crystal	system	theory	remark	average interatomic distance in the bonds that stretch [angstrom]
α-cristobalite SiO2(101) with 4.9 single silanols per nm²	band of the O-H stretch of hydrogen-bonded OH bonded to Si (the lower in wavenumber of 2 such; one mode per cell) at the reacting site after the step O-SiMe3* + SiH(NMe2)3 → O-SiH(NMe2)2* + SiMe3(NMe2) (earlier: SiMe3(NMe2) binds at O-H and loses NMe2 as HNMe2), 1.6 nm² cell	GGA-PBEsol	the product may have lower forms	1.063